Simulation summary

Ga6Al2As7Sb (Pmm2), neutral As vacancy (site 2 of 4), 32-atom cell, from the pure elements; PET-OMat-S (machine-learned potential); formation energy: 3.24 eV
CaCu4P2 (R-3m), Si substituting for P, 1 in 8; PBEsol; density of states within about 0.4 eV of the Fermi level: 0.239 states/eV per atom
(1 0 1) tetragonal CoIn₂ surface (I4/mcm), 6.3-Å-thick slab; HSE06; computed band gap: 0.00 eV
(101̄0) trigonal Y₃PTe₂ surface (P3̄m1), 7.1-Å-thick slab; AM05; density of states within about 0.2 eV of the Fermi level: 0.838 states/eV per atom
tetragonal CaCuCl₄ (I4/mcm); PET-OMat-S (machine-learned potential); shear modulus (Hill average): 13.49 GPa; Young's modulus (Hill average): 36.34 GPa; elastic constant C11: 57.11 GPa; elastic constant C12: 32.01 GPa; elastic constant C13: 25.37 GPa; elastic constant C33: 77.99 GPa
(1 0 0) tetragonal Ag₂ZnIn surface (I4/mmm), 6.2-Å-thick slab; HSE06; computed band gap: 0.00 eV
(1 0 0) monoclinic Nb₂Rh₅Pt₅ surface (C2/m), 15.6-Å-thick slab; HSE06 (remark: doubtful: it includes the strain energy of another functional's geometry); surface energy: 2.38 J/m2
monoclinic HfZr₃S₈ (P2/m), two-dimensional crystal, thickness 1 layer; r2SCAN+D3(BJ); electron affinity: 5.23 eV
(0 1 0) orthorhombic SrAu₂SnSe₄ surface (I222), 7.9-Å-thick slab; SOGGA (remark: doubtful: it includes the strain energy of another functional's geometry); surface energy: 0.36 J/m2
orthorhombic MgYRh (Pnma), substitutional Ag impurity at the Mg site, on 1 of 8 sublattice sites; mBEEF; density of states within about 0.4 eV of the Fermi level: 0.469 states/eV per atom
(0 1 0) orthorhombic TaW₅Mo surface (Fmm2), 11.2-Å-thick slab; r2SCAN; surface energy: 3.33 J/m2
orthorhombic Ba₂Pt₅Au₅ (Pmmm); PBEsol; formation energy: -0.48 eV/atom